DFT results

Compound & Space group & System & Method & Remark & Result \\
\hline
c-BP & - & H atom occupying a P lattice site (H$_{P}$), charge state -1, 1 unpaired electron, off-center H, free-carrier scattering neglected, defect concentration 1×10²⁰ cm⁻³ & PBEsol (partly with r²SCAN force constants) + T-matrix and Boltzmann transport & the same calculation in r2SCAN missed its lab check on dopants that give free carriers; leaves out scattering by the defect's spin or reorientation; from a small supercell, whose images affect the defect strongly & mean phonon-defect scattering rate (1.5 THz) 0.55 ns⁻¹; mean phonon-defect scattering rate (2 THz) 1.9 ns⁻¹; mean phonon-defect scattering rate (3 THz) 13 ns⁻¹; mean phonon-defect scattering rate (4 THz) 69 ns⁻¹; mean phonon-defect scattering rate (6 THz) 190 ns⁻¹; mean phonon-defect scattering rate (8 THz) 150 ns⁻¹ \\
wurtzite ZnO & P63mc & Co on Zn's site, neutral, 3 unpaired electrons, 1e20 defects/cm³ & r²SCAN + T-matrix and Boltzmann transport & this method missed its lab check; leaves out scattering by the defect's spin or reorientation; the change in the bonds probably reaches beyond the atoms calculated & mean phonon-defect scattering rate (1.5 THz) 0.080 ns⁻¹; mean phonon-defect scattering rate (2 THz) 0.23 ns⁻¹; mean phonon-defect scattering rate (3 THz) 1.2 ns⁻¹; mean phonon-defect scattering rate (4 THz) 1.3 ns⁻¹ \\
wurtzite GaN & P6$_3$mc, #186 & Ni atom occupying a Ga lattice site (Ni$_{Ga}$), charge state -1, 2 unpaired electrons, free-carrier scattering neglected, defect concentration 1 × 10²⁰ cm⁻³ & r²SCAN + T-matrix and Boltzmann transport & this method missed its lab check on dopants that give free carriers; the defect's scattering is probably a little low; leaves out scattering by the defect's spin or reorientation & mean phonon-defect scattering rate (1 THz) 0.19 ns⁻¹; mean phonon-defect scattering rate (1.5 THz) 1.0 ns⁻¹; mean phonon-defect scattering rate (2 THz) 4.0 ns⁻¹; mean phonon-defect scattering rate (3 THz) 35 ns⁻¹; mean phonon-defect scattering rate (4 THz) 51 ns⁻¹; mean phonon-defect scattering rate (6 THz) 31 ns⁻¹ \\
ZnInGaO$_4$ & R3m, #160 & Ag atom occupying a Ga lattice site (Ag$_{Ga}$), ordered structure, neutral charge state, defect concentration 1×10²⁰ cm⁻³ & PBEsol (partly with r²SCAN force constants) + T-matrix and Boltzmann transport & the same calculation in r2SCAN missed its lab check; the real, disordered material conducts heat much less well & mean phonon-defect scattering rate (0.5 THz) 0.025 ns⁻¹; mean phonon-defect scattering rate (1 THz) 0.42 ns⁻¹; mean phonon-defect scattering rate (1.5 THz) 3.3 ns⁻¹; mean phonon-defect scattering rate (2 THz) 44 ns⁻¹; mean phonon-defect scattering rate (3 THz) 64 ns⁻¹; mean phonon-defect scattering rate (4 THz) 52 ns⁻¹ \\
zinc-blende InAs & F$\bar{4}$3m, #216 & Mo atom occupying an In lattice site (Mo$_{In}$), charge state +1, 2 unpaired electrons, free-carrier scattering neglected, defect concentration 1 × 10²⁰ cm⁻³ & r²SCAN + T-matrix and Boltzmann transport & this method missed its lab check on dopants that give free carriers; the defect's scattering is probably a little low; leaves out scattering by the defect's spin or reorientation; the host's gap nearly or wholly closes in this functional & mean phonon-defect scattering rate (0.5 THz) 0.034 ns⁻¹; mean phonon-defect scattering rate (1 THz) 1.5 ns⁻¹; mean phonon-defect scattering rate (1.5 THz) 18 ns⁻¹; mean phonon-defect scattering rate (2 THz) 57 ns⁻¹ \\
β-Ga$_2$O$_3$ & - & Pd atom occupying a Ga lattice site (Pd$_{Ga}$), octahedral Ga site, +1 charge state, free-carrier scattering neglected, defect concentration 1×10²⁰ cm⁻³ & HSE06 (partly with r²SCAN force constants) + T-matrix and Boltzmann transport & the same calculation in r2SCAN missed its lab check on dopants that give free carriers; the defect's scattering is probably a little low; the longest shear waves are probably too slow & mean phonon-defect scattering rate (1 THz) 0.13 ns⁻¹ \\
alpha-Al$_2$O$_3$ & - & As atom occupying an O lattice site (As$_{O}$), neutral charge state, 1 unpaired electron, defect concentration 1 × 10²⁰ cm⁻³ & PBEsol (partly with r²SCAN force constants) + T-matrix and Boltzmann transport & the same calculation in r2SCAN missed its lab check; leaves out scattering by the defect's spin or reorientation & mean phonon-defect scattering rate (2 THz) 3.3 ns⁻¹; mean phonon-defect scattering rate (3 THz) 120 ns⁻¹; mean phonon-defect scattering rate (4 THz) 160 ns⁻¹; mean phonon-defect scattering rate (6 THz) 240 ns⁻¹; mean phonon-defect scattering rate (8 THz) 190 ns⁻¹; mean phonon-defect scattering rate (12 THz) 210 ns⁻¹ \\